{"compound": "hexagonal La₆AlSb₂", "space_group": "P6̄2m, No. 189", "system": "(101̄0) facet, 22.0 Å film", "method": "PET-OMAD-S (machine-learned potential)", "remark": "doubtful: the cell isn't fully relaxed", "γ_surf [J/m²]": 0.61}
{"compound": "Ag7Al", "space_group": "P-1", "system": "neutral B interstitial, 24-atom cell, Ag-rich", "method": "r2SCAN+D3(BJ)", "E_form [eV]": 2.24}
{"compound": "Mg4Ag3Ge", "space_group": "R-3m", "system": "(11-20) surface, 11.6 Å film", "method": "HSE12s", "workfunction [eV]": 4.00}
{"compound": "monoclinic NbSe₂I₂", "space_group": "C2/m, No. 12", "method": "DFT (LDA)", "remark": "doubtful: it includes the strain energy of another functional's geometry", "E_form [eV atom⁻¹]": -0.79}
{"compound": "MgZn4Se4Te", "space_group": "Cm", "method": "hybrid DFT (HSE06)", "cell volume per atom [Å^3/atom]": 24.9}
{"compound": "SrAl₂Te₄", "system": "(100) slab, about 12 Å thick (on the ordered crystal's own axes), with S for the outermost Te", "method": "hybrid DFT (HSE06)", "calculated Eg [eV]": 2.80}
{"compound": "orthorhombic K₄Ag₃AuC₈", "space_group": "Fmmm, No. 69", "method": "DFT (PBEsol)", "cell volume per atom [Å^3/atom]": 24.4}
{"compound": "rhombohedral CaYSeS", "space_group": "R3m, No. 160", "method": "HISS", "density of states within about 0.2 eV of the Fermi energy [states/eV per atom]": 0.304, "average band velocity magnitude at EF [10⁵ m/s]": 7.099}